Task: estimate the HSE06 + transition-state theory with a kT/h prefactor result for regular O atom near the a-HfO2/a-InGa3Zn2O8 interface (6.3 Å into the amorphous InGa3Zn2O8 from interface 2, total charge +1, reaction: O-H → H on another O, sought towards the channel's middle) (remark: one path at one site in one model; the products have a lower arrangement; not checked against measurements).
Answer: log10(k_reverse [s⁻¹]) at 125 °C, incl. ZPE 3.1 and log10(k_reverse [s⁻¹]) at 400 °C, incl. ZPE 7.4

Task: estimate the ωB97X-D3(BJ) result for gaseous CI3 (name: triiodomethyl radical).
Answer: E_ZPE 0.129 eV

Task: estimate the ωB97X-D3(BJ) result for gaseous IrCl3(NH2) (name: amidotrichloroiridium).
Answer: Hirshfeld charge of the iridium atom 0.36 e, minimum Hirshfeld charge on a single Cl atom -0.18 e, most positive Hirshfeld charge on a single Cl atom -0.12 e, q_Hirshfeld(NH2 ligand) 0.12 e, Hirshfeld atomic spin population of iridium 0.69 and minimum Cl atomic spin population (Hirshfeld) 0.07

Q: What does ωB97X-D3(BJ) give for gaseous Al(dmpd)(CH3)2 (dmpd: 2,4-dimethylpentadienyl)?
A: The μ is 2.05 D.